Simulation summary

When osmium on the aluminum site in w-AlN (charge +2, spin 1/2, about Cs symmetry, nucleus: Al with 4 N at 1.86 to 1.95 Å, 3.24 Å from the atom with the most spin, mean of 2 alike) is calculated with HSE06, the ²⁷Al quadrupolar coupling constant is 7.04 MHz, the electric field gradient asymmetry parameter is 0.34, the net spin within the atom's Voronoi cell is 0.004 electrons, the atomic s spin population ρs (PAW sphere) is 0.001 electrons, the p-projected spin magnetization within the atom's PAW sphere is 0.003 electrons and the d-orbital spin population in the atom's PAW sphere is 0.001 electrons. When a complex of the oxygen self-interstitial and silicon on the aluminum site in α-Al2O3 in R-3c (charge 0, spin 1/2, about C1 symmetry, nucleus: Al with 6 O at 1.83 to 2.03 Å, 1.85 Å from the atom with the most spin) is calculated with HSE06 (remark: this charge is never the stable one), the ²⁷Al quadrupolar coupling constant is 9.58 MHz, the electric field gradient asymmetry parameter is 0.87, the net spin within the atom's Voronoi cell is -0.007 electrons, the atomic s spin population ρs (PAW sphere) is -0.002 electrons, the p-projected spin magnetization within the atom's PAW sphere is -0.003 electrons and the d-orbital spin population in the atom's PAW sphere is -0.002 electrons.